With r2SCAN, we obtain for a free-standing 2.32 nm thick (0001) film of Ti in P63/mmc (10 atomic layers, 300 K, current along [11-20]) (remark: not checked against measurements; magnetic here, unlike the bulk, perhaps spuriously; functionals differ widely on its moments) a ballistic conductance per width (Fermi level shifted by -0.2 eV) of 15.0 G₀/nm, a ballistic conductance per width (Fermi level shifted by -0.1 eV) of 15.2 G₀/nm, a ballistic conductance per width (Fermi level shifted by +0.1 eV) of 19.9 G₀/nm and a ballistic conductance per width (Fermi level shifted by +0.2 eV) of 25.8 G₀/nm.